First-principles data

Crystal & Space group & System & Functional & Result \\
\hline
HfO$_4$Sn & Cmmm & (1 0 0) surface, film 6.7 angstroms in thickness & SevenNet-l3i5 (machine-learned potential) & E$_{surf}$ 0.8 J/m^2 \\
AgAu & R$\bar{3}$m & (11$\bar{2}$0) surface, film 7.3 angstroms in thickness & GGA-PBE & electronic DOS in a window of about ±0.2 eV centered on the Fermi energy 0.314 states/eV per atom \\
B$_2$Fe$_2$Y & I4/mmm & (1 0 0) surface, film 7.2 angstroms in thickness & PET-OMat-S (machine-learned potential) & E$_{surf}$ 2.3 J/m^2 \\
ZrSiO4 & I41/amd & neutral O vacancy, 36-atom cell, from the pure elements & LDA & E$_f$ 6.2 eV \\